r2SCAN+rVV10 gives the reaction O-H* + SiH3(NiPr2) → O-SiH2(NiPr2)* + H2 (SiH3(NiPr2) = (diisopropylamino)silane) on amorphous SiO₂ with a methylated surface, used as a model of SiOCH, having 2.8 Si-CH₃ and 1.4 OH per square nanometer (1.45 nm² cell) (remark: one patch of a glass that a learned potential made; the slab may have a lower form) a H-H separation at the saddle point (bond formed in the reaction) of 1.17 Å, a Si–O separation at the saddle point for the bond that forms of 1.93 Å, an O–H separation at the saddle point for the bond that breaks of 1.10 Å, a Si–H separation at the saddle point for the bond that breaks of 1.68 Å and a lower bound on ν_imag of the transition state of 964 cm^-1.
r2SCAN+rVV10 predicts that the reaction H* + H* → H2(g) (recombinative desorption) at two neighbouring top atoms (Si-H and Si-H) on H-passivated 4H-SiC(0001) (0.98 nm² cell) has a R(H-H) in the transition-state geometry, new bond of 0.76 Å, a TS bond length of the shorter of the two Si–H bonds that are cleaved of 2.74 Å, a TS bond length of the longer of the two Si–H bonds that are cleaved of 2.76 Å and a lower bound on ν_imag at the transition state of 190 cm^-1.
r2SCAN+rVV10 gives the reaction Si-H* + SiH3Me → Si-SiH2Me* + H2 (SiH3Me = methylsilane) on H-terminated Si(110) (one H per top-layer Si atom) (1.25 nm² cell) a H-H separation at the saddle point (bond formed in the reaction) of 1.09 Å, a Si-Si separation at the saddle point (bond formed in the reaction) of 2.75 Å, a shorter of the two scissile silicon–hydrogen bond distances at the transition state of 1.70 Å, a silicon–hydrogen distance in the transition state for the longer of the two such bonds broken in the reaction of 1.90 Å, a lower bound on ν_imag of the transition state of 1326 cm^-1 and a zero-point energy correction to the transition-state energy relative to the separated reactants of -0.04 eV.
r2SCAN+rVV10 gives the reaction H* + H* → H2(g) (recombinative desorption; both atoms leave one Ge atom) with both atoms from the first of two neighbouring top atoms that aren't dimerised (GeH-H and GeH-H) on H-covered Si(001)-2×1, with its top three layers of Ge (2.36 nm² cell) a R(H-H) in the transition-state geometry, new bond of 1.26 Å, a TS bond length of the shorter of the two Ge–H bonds that are cleaved of 1.59 Å, a TS bond length of the longer of the two Ge–H bonds that are cleaved of 1.71 Å and a lower bound on ν_imag at the transition state of 1105 cm^-1.
r2SCAN+rVV10 gives the reaction H2 → H* + H* (dissociative adsorption) on Mo(110), with half a layer of O in threefold hollows (2×1) (1.12 nm² cell) a R(H-H) in the transition-state geometry, bond broken of 1.00 Å and a lower bound on ν_imag at the transition state of 576 cm^-1.
r2SCAN+rVV10 gives the reaction H* + H* → H2(g) (recombinative desorption) at neighbouring atoms of two dimers in one row (Si-H and Si-H) on Si₀.₇₅Ge₀.₂₅(001) 2×1, H-covered, strained to Si, −1.0% (2.36 nm² cell) (remark: one random arrangement of the alloy) a R(H-H) in the transition-state geometry, new bond of 0.79 Å, a TS bond length of the shorter of the two Si–H bonds that are cleaved of 2.32 Å, a TS bond length of the longer of the two Si–H bonds that are cleaved of 2.33 Å and a lower bound on ν_imag at the transition state of 287 cm^-1.